{"formula": "clean m-HfO2(001)", "case": "surface Hf atom (bonded to 4 O, and to 2 C of the adsorbate; 0.8 Å below the adsorbate-free surface's top heavy atom) beside intact adsorbed RuCp2, at a coverage of 0.95/nm²", "xc": "HSE06 ΔSCF on r2SCAN+rVV10 geometries", "remark": "its lab check passed, but had no case like this; the surface is metastable, as it has a lower form; a bond of the surface opens; less sure, as electrons probably drifted into a level that the hole pulls down; less sure for a transition metal in a compound", "Hf 4f7/2 core-level shift with respect to the substrate line [eV]": 0.16}
{"formula": "amorphous SiO2 with 4.1 OH groups/nm²", "case": "C atom (in a molecule with no bond to the surface; bonded to 2 H, O and C; C-O 1.44 Å, C-C 1.51 Å) of intact adsorbed (3-aminopropyl)triethoxysilane, at a coverage of 0.69/nm²", "xc": "HSE06 ΔSCF on r2SCAN+rVV10 geometries", "remark": "not checked against measurements; one small patch, and a learned potential made the glass; the surface is metastable, as it has a lower form", "core-level C 1s binding-energy shift (relative to C bonded to 2 H, O and C in gaseous APTES) [eV]": 0.03}